DFT results

| Crystal | Space group | Case | Method | Remark | Result |
|---|---|---|---|---|---|
| HfPtSi | Pnma | Bi_{Si}, sublattice concentration 1/8 | rev-vdW-DF2 | doubtful: it includes the strain energy of another functional's geometry | ΔE_sub 3.73 eV |
| LaPt2Zn4 | P42/mnm | - | DFT-PBEsol | - | formation energy per atom -0.65 eV per atom |
| SnGeSeTe (010) | R3m | slab thickness = 6.3 Å | DFT-r2SCAN | - | ionization energy 4.60 eV |
| GeS2 | Fdd2 | - | BEEF-vdW | - | theoretical minimum direct band gap 2.574 eV |
| Cs2PdI2Cl4 (100) | I4/mmm | slab thickness = 8.0 Å | DFT-PBEsol | - | surface energy per unit area 0.12 J/m2 |
| SrLaGe4 | I-4m2 | (100) surface, 11.2 Å film | BEEF-vdW | doubtful: it includes the strain energy of another functional's geometry | surface energy per unit area 0.78 J/m2 |
| EuGaGe | P63/mmc | neutral Eu interstitial, 36-atom cell | DFT-r2SCAN | doubtful | DOS near E_F (about ±0.4 eV) 1.728 states/eV per atom |
| Cs3Te2Se2 (110) | P-1 | slab thickness = 13.1 Å | OFR2 | doubtful: it includes the strain energy of another functional's geometry | surface energy per unit area 0.12 J/m2 |
| Mo6AgSe8 | R-3 | neutral Se vacancy (next to 4 Mo), 30-atom cell | DFT-r2SCAN | - | DOS near E_F (about ±0.4 eV) 0.514 states/eV per atom |
| Y7Pt2Se2 | Imm2 | neutral V_{Y} (next to 2 Pt and 2 Se), cell size N_atoms = 33 | r²SCAN+SOC | - | DOS near E_F (about ±0.4 eV) 0.749 states/eV per atom |
| SnGeTe4 | I-4 | - | HSEsol | - | theoretical band-gap energy 0.26 eV |
| SrCa2Cu9 | C2/m | - | optB88-vdW | doubtful: it includes the strain energy of another functional's geometry | formation energy per atom -0.15 eV per atom |
| CaSn2Ge2O9 | C2 | - | DFT-HSE06 | - | average distance from Ge to its 4 nearest neighbors 1.813 Å; average distance from Sn to its 4 nearest neighbors 1.955 Å |
| HfWO4 | Cmmm | - | DFT-r2SCAN | - | DOS near E_F (about ±0.2 eV) 0.737 states/eV per atom |
| ZrIr5P | P4/mmm | Nb_{Zr}, sublattice concentration 1/4 | DFT-PBEsol | - | DOS near E_F (about ±0.4 eV) 0.549 states/eV per atom |
| In8Te4Se3S | P3m1 | neutral Te_{Se} (site 2 of 3), 48-atom supercell, referenced to the pure elements | r²SCAN+D3(BJ) | doubtful: it includes the strain energy of another functional's geometry | formation energy E_f 0.28 eV |
| YGaF6 | Fm-3m | neutral V_{F}, cell size N_atoms = 32 | DFT-HSE06 | - | theoretical largest energy gap near the Fermi level 5.043 eV; theoretical HOMO-LUMO gap 1.892 eV; M_tot per cell 1 μB; maximum site-projected spin moment 0.159 μB |
| HfZrIrGa3 | R3m | - | DFT-PBEsol | - | theoretical band-gap energy 0.00 eV |
| MnPdNiAu | I-4m2 | Cu substituting for Ni, 1 in 8 | DFT-PBEsol | doubtful | M_tot per cell 0.206 μB |
| Ga3Al2As2Sb3 (100) | I-4m2 | slab thickness = 8.4 Å | DFT-HSE06 | - | average nearest-neighbor distance 2.531 Å; separation of the closest pair of atoms 2.430 Å |
| Ta3Ni2 (110) | I4/mmm | slab thickness = 4.5 Å | PBEsol+DMFT | - | highest long-lived on-site d-electron moment in the paramagnetic (PM) phase 0.055 μB; largest instantaneous d-electron local moment 1.034 μB; QP mass enhancement 1.079 |
| B8 AlP | - | As_{Al}, sublattice concentration 1/18 | SevenNet-l3i5 (machine-learned potential) | - | ΔE_sub 1.55 eV |
| NaLuSe2 (11-20) | R-3m | slab thickness = 6.0 Å | sX-LDA | - | theoretical minimum direct band gap 1.859 eV |
| ZnGePAs | I212121 | Si_{Ge}, sublattice concentration 1/8 | LC-ωPBE | - | theoretical largest energy gap near the Fermi level 5.950 eV; theoretical HOMO-LUMO gap 5.950 eV |